Simulation summary

Calculations on Ge at the Σ3 (111)[1-10] symmetric tilt grain boundary in bcc Mo (one solute atom per 0.69 nm²) with PBEsol (remark: the same calculation in r2SCAN missed its lab check) yield a lowest segregation energy, referenced to a substitutional site in bulk Mo (negative values favour segregation) of -0.75 eV.